{"compound": "Ba4Nb2TcO12", "space_group": "No. 160", "method": "r2SCAN", "magnetic moment per atom [μB/atom]": 0.05}
{"compound": "CsCuF3", "space_group": "No. 140", "method": "r2SCAN", "magnetic moment per atom [μB/atom]": 0.00}
{"compound": "Tl3YPu2Te6", "space_group": "C2/m", "method": "r2SCAN+rVV10", "magnetic moment per atom [μB/atom]": 0.00}
{"compound": "Th2PuP3", "space_group": "Immm", "method": "r2SCAN", "magnetic moment per atom [μB/atom]": 0.00}
{"compound": "Mn2CuSb3", "space_group": "No. 115", "method": "r2SCAN", "magnetic moment per atom [μB/atom]": 0.00}
{"compound": "plutonium monoselenide", "space_group": "No. 166", "method": "r2SCAN", "magnetic moment per atom [μB/atom]": 0.00}
{"compound": "Na2U2SnSe6", "space_group": "No. 12", "method": "r2SCAN+rVV10", "magnetic moment per atom [μB/atom]": 0.36}
{"compound": "LaY6Al2", "space_group": "C2/m", "method": "r2SCAN", "magnetic moment per atom [μB/atom]": 0.00}
{"compound": "Cu9V4O18Cl2", "space_group": "P-1", "method": "r2SCAN", "magnetic moment per atom [μB/atom]": 0.09}
{"compound": "SrMnRhAs2", "space_group": "No. 119", "method": "r2SCAN", "magnetic moment per atom [μB/atom]": 0.00}
{"compound": "Mn2CoB2", "space_group": "No. 127", "method": "r2SCAN", "magnetic moment per atom [μB/atom]": 1.39}
{"compound": "TiTa", "space_group": "P4/mmm", "method": "r2SCAN", "magnetic moment per atom [μB/atom]": 0.00}
{"compound": "Sr2Pb2Cu2RuO8Cl", "space_group": "No. 123", "method": "r2SCAN+U", "magnetic moment per atom [μB/atom]": 0.00}
{"compound": "Rb3Ce3CdS8", "space_group": "R-3m", "method": "r2SCAN+rVV10", "magnetic moment per atom [μB/atom]": 0.07}
{"compound": "Rb3Sr2NpS6", "space_group": "C2/m", "method": "r2SCAN+rVV10", "magnetic moment per atom [μB/atom]": 0.00}
{"compound": "YCu4Co3O12", "space_group": "No. 204", "method": "r2SCAN+U", "magnetic moment per atom [μB/atom]": 0.00}